Calculated properties

crystal, space group, system, method, energy of formation [eV/atom]
AgCdAlTe3, I-42d, -, DFT-r2SCAN, -0.47
ZnH8C6O4, P-1, -, r2SCAN+rVV10, -0.61
Sc2WO6, P321, -, DFT-r2SCAN, -3.21
Ge8Te7Se, R3m, -, r2SCAN+rVV10, -0.05
CaZn2As2, P-3m1, -, DFT-r2SCAN, -0.81
LaTiGe3, P63/mmc, -, DFT-r2SCAN, -0.78
Sr3Ga2O6, R3, -, DFT-r2SCAN, -2.63
LaSnBi, P4/nmm, -, DFT-r2SCAN, -0.72
VTe5, Cmcm, -, r2SCAN+rVV10, -0.20
La9In3O2, P-3m1, -, DFT-r2SCAN, -1.19
Ba2Ga3Ge, P-6m2, -, DFT-r2SCAN, -0.61
TaPd, P4/nmm, -, DFT-r2SCAN, -0.37
BiGeTe3, P-31m, -, rVV10, -0.14
VFeSb, F-43m, -, DFT-r2SCAN, -0.12
Mg5Ni9P7, P-6, -, DFT-r2SCAN, -0.64
ordered CdTe0.75Se0.25, Pmm2, -, r2SCAN+rVV10, -0.56
Mg2Ir5SiB2, P4/mbm, -, DFT-r2SCAN, -0.65
Ca4OSe3, P21, no spin, DFT-r2SCAN, -2.33
sodium bismuth fluoride (NaBiF4), P4/mmm, -, DFT-r2SCAN, -2.75
Zr5Sn3C, P63/mcm, -, DFT-r2SCAN, -0.77
CdAlBiTe, R3m, -, DFT-r2SCAN, -0.29
RaCa2O3, P-3m1, -, DFT-r2SCAN, -2.86
Zr4MoZn3, Im-3m, -, DFT-r2SCAN, -0.23
CaCuGe2, Cmcm, -, DFT-r2SCAN, -0.45